{"compound": "Ta_5 on clean rutile TiO2(110)", "system": "most stable cluster geometry obtained, surface reaction not included", "method": "rev-vdW-DF2", "remark": "the same calculation in r2SCAN+rVV10 missed its lab check; rests on an intact structure that is metastable against reacting with the surface; depends on the slab's thickness", "formation energy per atom relative to the bulk metal [eV]": 1.42, "cohesive energy per atom of the adsorbed cluster, including its bonding to the surface, vs. free atoms (positive = bound) [eV]": 6.84, "energy cost of dividing into two surface-bound clusters with 3 and 2 atoms [eV]": 2.26}
{"compound": "supported Co_2 cluster on bare m-ZrO2(-111)", "system": "most stable cluster geometry obtained, surface reaction not included", "method": "rev-vdW-DF2", "remark": "the same calculation in r2SCAN+rVV10 missed its lab check", "formation energy per atom relative to the bulk metal [eV]": 2.45, "cohesive energy per atom of the adsorbed cluster, including its bonding to the surface, vs. free atoms (positive = bound) [eV]": 2.72}
{"compound": "Re ad-cluster of 2 atoms on a freestanding MoS2 sheet one layer thick, lacking one in 16 of its top S atoms", "system": "most stable cluster geometry obtained, surface reaction not included", "method": "rev-vdW-DF2", "remark": "the same calculation in r2SCAN+rVV10 missed its lab check; rests on an intact structure that is metastable against reacting with the surface; the flat form isn't level", "formation energy per atom relative to the bulk metal [eV]": 3.26, "cohesive energy per atom of the adsorbed cluster, including its bonding to the surface, vs. free atoms (positive = bound) [eV]": 4.82}
{"compound": "SiO2(101)-supported Pd_6 (α-cristobalite phase, 2.4 –OSiMe3 and 2.4 –OH per nm² of surface)", "system": "most stable cluster geometry obtained, surface reaction not included", "method": "rev-vdW-DF2", "remark": "the same calculation in r2SCAN+rVV10 missed its lab check; may include a change of the surface itself; an atom lies within the surface", "formation energy per atom relative to the bulk metal [eV]": 1.76, "cohesive energy per atom of the adsorbed cluster, including its bonding to the surface, vs. free atoms (positive = bound) [eV]": 2.27}
{"compound": "a 5-atom Fe cluster on monolayer MoTe2", "system": "lowest form found, unreacted with the surface", "method": "r²SCAN+rVV10", "remark": "this method missed its lab check", "formation energy per atom relative to the bulk metal [eV]": 2.18, "cohesive energy per atom of the adsorbed cluster, including its bonding to the surface, vs. free atoms (positive = bound) [eV]": 2.70}
{"compound": "3-atom Co cluster on TiN(111) capped by 1 ML NH occupying the N sites of the following layer", "system": "most stable cluster geometry obtained, surface reaction not included", "method": "RPBE", "remark": "the same calculation in r2SCAN+rVV10 missed its lab check; rests on an intact structure that is metastable against reacting with the surface; an idealized termination", "formation energy per atom relative to the bulk metal [eV]": 1.29, "cohesive energy per atom of the adsorbed cluster, including its bonding to the surface, vs. free atoms (positive = bound) [eV]": 3.07}
{"compound": "supported Rh_5 cluster on θ-TaN(0001) terminated by a complete NH layer at the next N positions", "system": "most stable cluster geometry obtained, surface reaction not included", "method": "RPBE", "remark": "the same calculation in r2SCAN+rVV10 missed its lab check; rests on an intact structure that is metastable against reacting with the surface; an idealized termination", "formation energy per atom relative to the bulk metal [eV]": 2.25, "cohesive energy per atom of the adsorbed cluster, including its bonding to the surface, vs. free atoms (positive = bound) [eV]": 2.74}
{"compound": "a 3-atom Pd cluster on Al(111)", "system": "lowest form found, unreacted with the surface", "method": "RPBE", "remark": "the same calculation in r2SCAN+rVV10 missed its lab check; this method wrongly makes the bulk metal magnetic", "formation energy per atom relative to the bulk metal [eV]": -0.68}
{"compound": "Al_2 cluster on bare TiSi2(001) with the C54 (Strukturbericht) structure", "system": "most stable cluster geometry obtained, surface reaction not included", "method": "GGA-PBEsol", "remark": "the same calculation in r2SCAN+rVV10 missed its lab check; the thin slab distorts; the surface is metastable, as it has a lower form", "formation energy per atom relative to the bulk metal [eV]": 0.08, "cohesive energy per atom of the adsorbed cluster, including its bonding to the surface, vs. free atoms (positive = bound) [eV]": 3.73}
{"compound": "a 2-atom Ti cluster on β-Si3N4(10-10) with 4.5 NH2 and 4.5 NH per nm²", "system": "lowest form found, unreacted with the surface", "method": "r²SCAN+rVV10", "remark": "this method missed its lab check; rests on an intact structure that is metastable against reacting with the surface; the flat form isn't level", "formation energy per atom relative to the bulk metal [eV]": 2.94, "cohesive energy per atom of the adsorbed cluster, including its bonding to the surface, vs. free atoms (positive = bound) [eV]": 1.94}
{"compound": "1T-SnS2-monolayer-supported Ta2 cluster", "system": "best structure found, including reacted configurations", "method": "r²SCAN+rVV10", "remark": "this method missed its lab check; it reacts with the surface, and a lower structure may well be missing", "formation energy per atom relative to the bulk metal [eV]": 0.42, "cohesive energy per atom of the adsorbed cluster, including its bonding to the surface, vs. free atoms (positive = bound) [eV]": 7.89}
{"compound": "a 3-atom Pd cluster on Mo(110), with half a layer of O in threefold hollows (2×1)", "system": "lowest form found, including any reaction with the surface", "method": "r²SCAN+rVV10", "remark": "this method missed its lab check; it reacts with the surface, and a lower structure may well be missing; this method wrongly makes the bulk metal magnetic", "formation energy per atom relative to the bulk metal [eV]": 0.21}